AcGaO3 (R-3c) by r²SCAN+U => net magnetic moment μ 0.00 μB per atom
Cs2MgTe2 (P42/mcm), (100) surface by HSE06, as a correction to r²SCAN+rVV10 => IP (HSE06, most stable facet) 3.88 eV, HSE06 electron affinity 0.89 eV